When a neutral Fe-on-Th antisite defect in tetragonal Fe₂Si₂Th [I4/mmm, tetragonal] (25-atom supercell, referenced to the pure elements) is calculated with SevenNet-l3i5 (machine-learned potential), the formation energy E_f is 4.07 eV.